We ran rVV10 on MnNb2S4Se2 (space group P3m1) (spins alternating (0001) planes) and found that its lattice constant a is 3.382 Å, its lattice constant c is 18.81 Å, its density is 4.696 g/cm³ and its mean distance to the nearest neighbour is 2.498 Å.
When epsilon-tellurium(IV) iodide is calculated with r2SCAN+D3(BJ), the lattice constant a is 16.99 Å, the lattice constant c is 11.85 Å, the density is 4.937 g/cm³, the mean distance to the nearest neighbour is 2.870 Å, the shortest distance from Te to its first shell of neighbours is 2.771 Å and the longest distance from Te to its first shell of neighbours is 2.788 Å. As measured, it has a = 16.12, c = 11.2 Å (tetragonal, X-ray diffraction) and a density of 5.7 g/cm³ (tetragonal).
We ran r2SCAN meta-GGA on Ag1 Al5 (space group P4/mmm) and found that its lattice constant a is 2.850 Å, its lattice constant c is 11.91 Å, its density is 4.167 g/cm³ and its mean distance to the nearest neighbour is 2.823 Å.
When Y9ZnGa2 (space group Cmmm) is calculated with DFT (PBEsol), the lattice constant a is 4.949 Å, the lattice constant b is 14.86 Å, the lattice constant c is 8.698 Å, the density is 5.218 g/cm³ and the mean distance to the nearest neighbour is 3.155 Å.